[RPBE ΔSCF on r2SCAN+rVV10 geometries] bare Mo(110) surface, surface Mo atom (bonded to 10 Mo, and to N and Mo of the adsorbate; 0.1 Å above the adsorbate-free surface's top heavy atom; one of 2 alike) beside intact adsorbed Mo(NMe2)4, adsorbed at an areal density of 0.89/nm² (remark: its lab check passed, but had no case like this; partly dissociated, with a bond stretched by over 18%): Mo 3d5/2 binding energy (referenced to the Fermi level, calibrated to one measured line) = 227.83 eV, Mo 3d5/2 core-level shift with respect to the substrate line = -0.07 eV